[DFT (r2SCAN)] grain-boundary diffusion of Nb along the (10-11)[1-210] symmetric tilt boundary of hcp Ru (remark: this method missed its lab check): Em of the substitutional Nb–Ru vacancy pair along [1-210] = 1.95 eV, Em of the substitutional Nb–Ru vacancy pair along [10-1-2] = 2.67 eV